VASP (PBEsol with hybrid band edges) run on Be-doped AlSb (10^19.9 cm⁻³) grown at 900 °C with an anion share of 0.7 (remark: in holes, at the solubility limit) finished: log10 of the maximum achievable doping in cm⁻³ = 19.47
HSE06 defect energies in mass action run on 4H-SiC, doped with 10^20.5 cm⁻³ Al, grown at 2200 °C with anion share 1 and 10^−0.5 bar of hydrogen (remark: hydrogen from H2 or its compound with the anion, whichever gives it the lower chemical potential; in holes, at the solubility limit) finished: log10 of the maximum achievable doping in cm⁻³ = 19.38